Q: What does DFT-r2SCAN give for delta-VO(PO<sub>4</sub>)?
A: The P–O nearest-neighbor distance is 1.53 Å and the V–O nearest-neighbor distance is 1.56 Å.

Task: estimate the r2SCAN+rVV10 result for C<sub>11</sub>H<sub>10</sub>Cl<sub>2</sub>N<sub>2</sub>NiO in P-1, #2.
Answer: H–C nearest-neighbor distance 1.08 Å, N–C nearest-neighbor distance 1.28 Å, C–C nearest-neighbor distance 1.36 Å, C–O nearest-neighbor distance 1.36 Å, N–Ni nearest-neighbor distance 2.02 Å and Ni–Cl nearest-neighbor distance 2.28 Å

Task: estimate the r2SCAN+rVV10 result for (NH4)4Rh(NO3)Cl6 in R32.
Answer: N–H nearest-neighbor distance 1.03 Å, O–N nearest-neighbor distance 1.25 Å and Rh–Cl nearest-neighbor distance 2.36 Å

Q: What does DFT-r2SCAN give for V<sub>5</sub>Fe<sub>4</sub>P<sub>4</sub> in I4/m, #87?
A: The Fe–P nearest-neighbor distance is 2.26 Å and the V–P nearest-neighbor distance is 2.39 Å.

Q: What does DFT-r2SCAN give for Tb<sub>4</sub>Ni<sub>11</sub>In<sub>20</sub> in C2/m, #12?
A: The Ni–Ni nearest-neighbor distance is 2.58 Å, the Ni–In nearest-neighbor distance is 2.61 Å, the Tb–Ni nearest-neighbor distance is 3.11 Å and the Tb–In nearest-neighbor distance is 3.14 Å.

Task: estimate the r2SCAN+rVV10 result for K2PbPaS4 in P2/m.
Answer: Pa–S nearest-neighbor distance 2.71 Å, Pb–S nearest-neighbor distance 2.96 Å and K–S nearest-neighbor distance 3.11 Å

Task: estimate the DFT-r2SCAN result for AgB<sub>3</sub>O<sub>5</sub> in Pna2<sub>1</sub>, #33.
Answer: B–O nearest-neighbor distance 1.35 Å and Ag–O nearest-neighbor distance 2.31 Å

Q: What does r2SCAN+U give for Ca<sub>3</sub>EuV<sub>4</sub>O<sub>12</sub> in Pm, #6?
A: The V–O nearest-neighbor distance is 1.86 Å, the Ca–O nearest-neighbor distance is 2.32 Å and the Eu–O nearest-neighbor distance is 2.36 Å.

Task: estimate the r2SCAN+rVV10 result for C<sub>14</sub>H<sub>14</sub>CdN<sub>4</sub>S<sub>2</sub> in P2<sub>1</sub>/c, #14.
Answer: N–H nearest-neighbor distance 1.02 Å, C–H nearest-neighbor distance 1.08 Å, C–N nearest-neighbor distance 1.17 Å, C–C nearest-neighbor distance 1.39 Å, C–S nearest-neighbor distance 1.64 Å and Cd–N nearest-neighbor distance 2.28 Å

Task: estimate the r2SCAN+rVV10 result for AuSnSe<sub>4</sub> in C2/m, #12.
Answer: Au–Se nearest-neighbor distance 2.50 Å and Sn–Se nearest-neighbor distance 2.70 Å

Task: estimate the DFT-r2SCAN result for Sr<sub>6</sub>Lu<sub>2</sub>Al<sub>4</sub>O<sub>15</sub> in C2, #5.
Answer: Al–O nearest-neighbor distance 1.73 Å, Lu–O nearest-neighbor distance 2.17 Å and Sr–O nearest-neighbor distance 2.36 Å

Q: What does r2SCAN+rVV10 give for C<sub>18</sub>H<sub>14</sub>FNO<sub>2</sub> in P-1, #2?
A: The C–H nearest-neighbor distance is 1.08 Å, the C–O nearest-neighbor distance is 1.21 Å, the C–F nearest-neighbor distance is 1.36 Å, the C–C nearest-neighbor distance is 1.37 Å and the C–N nearest-neighbor distance is 1.39 Å.

Q: What does DFT-r2SCAN give for LaAu<sub>2</sub>In<sub>2</sub> in I4/mmm, #139?
A: The Au–Au nearest-neighbor distance is 2.70 Å, the Au–In nearest-neighbor distance is 2.82 Å and the La–Au nearest-neighbor distance is 3.39 Å.

Q: What does DFT-r2SCAN give for CuAu<sub>6</sub>In in P4/mmm, #123?
A: The Au–Au nearest-neighbor distance is 2.82 Å, the Cu–Au nearest-neighbor distance is 2.82 Å and the Au–In nearest-neighbor distance is 2.92 Å.

Q: What does r2SCAN+rVV10 give for Li<sub>2</sub>NpPuBr<sub>8</sub> in P-1, #2?
A: The Li–Br nearest-neighbor distance is 2.75 Å, the Pu–Br nearest-neighbor distance is 2.83 Å and the Np–Br nearest-neighbor distance is 2.85 Å.

Task: estimate the DFT-r2SCAN result for MnPd<sub>7</sub>Sb<sub>2</sub> in I4/mmm, #139.
Answer: Pd–Sb nearest-neighbor distance 2.64 Å, Mn–Pd nearest-neighbor distance 2.77 Å and Pd–Pd nearest-neighbor distance 2.77 Å

Q: What does DFT-r2SCAN give for BiNpO<sub>4</sub>(OH)<sub>2</sub> in P-1, #2?
A: The O–H nearest-neighbor distance is 0.97 Å, the Np–O nearest-neighbor distance is 1.91 Å and the Bi–O nearest-neighbor distance is 2.32 Å.

Task: estimate the r2SCAN+U result for LiTi<sub>2</sub>O<sub>4</sub> in P2/m, #10.
Answer: Ti–O nearest-neighbor distance 1.97 Å and Li–O nearest-neighbor distance 1.99 Å

Q: What does r2SCAN+rVV10 give for Pb<sub>3</sub>SbCl<sub>3</sub> in P2<sub>1</sub>/m, #11?
A: The Pb–Cl nearest-neighbor distance is 2.89 Å and the Pb–Sb nearest-neighbor distance is 3.10 Å.

Task: estimate the r2SCAN+rVV10 result for La6Sb2AsSe3 in C2/m.
Answer: La–As nearest-neighbor distance 3.06 Å, La–Se nearest-neighbor distance 3.07 Å and La–Sb nearest-neighbor distance 3.17 Å

Q: What does DFT-r2SCAN give for CaAl<sub>3</sub>AmO<sub>7</sub> in P2<sub>1</sub>, #4?
A: The Al–O nearest-neighbor distance is 1.74 Å, the Am–O nearest-neighbor distance is 2.37 Å and the Ca–O nearest-neighbor distance is 2.38 Å.

Q: What does DFT-r2SCAN give for ScPdPt in P6<sub>3</sub>/mmc, #194?
A: The Sc–Pd nearest-neighbor distance is 2.61 Å and the Pt–Pt nearest-neighbor distance is 2.77 Å.

Task: estimate the DFT-r2SCAN result for Sr<sub>2</sub>Co<sub>2</sub>As<sub>2</sub>N in C2/m, #12.
Answer: Co–N nearest-neighbor distance 1.78 Å, Co–As nearest-neighbor distance 2.40 Å and Sr–N nearest-neighbor distance 2.72 Å

Q: What does DFT-r2SCAN give for Sc4Mo2Si3C3 in C2/c?
A: The Mo–C nearest-neighbor distance is 2.08 Å, the Sc–C nearest-neighbor distance is 2.27 Å and the Si–Si nearest-neighbor distance is 2.48 Å.